Calculated properties

amorphous Ga-Zn oxide (Ga:Zn = 1:2), Zn atom (bonded to 4 O at 1.91 to 2.11 Å) (the higher in coupling of 2 such), defect-free, quenched sample 5; HSE06 on r2SCAN geometries (remark: such values missed their lab check; a learned potential made the glass); zinc-67 quadrupolar coupling C_Q 19.9 MHz
monoclinic HfO2 (space group P21/c), Nb on Hf's site next to Si on Hf's site, charge 0, C1 symmetry, local vibrational mode: the highest of 2, mainly a stretch of O-Si; DFT (r2SCAN); mode kinetic energy fraction on O at 1.64 Å from the defect's Si 0.74; fraction of the mode's kinetic energy localized on the defect's Si atom 0.18; mode kinetic energy fraction on O at 1.71 Å from the defect's Si 0.04
interstitial B at the coincidence interface of C54 TiSi2(001) with N-terminated wurtzite AlN(000-1), one solute atom per 0.79 nm², matched at 4:9 surface cells, rotated by 0.1°, AlN strained by 2.5% and 1.9%, with a the shortest axis and c the longest; DFT (PBEsol) (remark: the same calculation in r2SCAN missed its lab check; an idealized interface, with no sites tried inside the AlN; the fracture surfaces are metastable; the conductor would break within itself first); solute-induced change in the work of separation per solute atom in the Rice-Wang model, solute on the TiSi2 side after fracture (negative = embrittling) 0.67 eV
bare Mo(110), band of the skeletal bend at C bonded to two C, Mo and N (mixed with the skeletal bend at CH bonded to two C and two Mo; the 2nd highest in wavenumber of 3 such; one mode per cell) at the reacting site after the step aniline → NHPh* + H* (aniline dissociates at a bond to H), 1.1 nm² cell; rev-vdW-DF2 (remark: not checked against measurements; the product may have lower forms); I_IR per cell (E ⊥ surface) 0.2 km/mol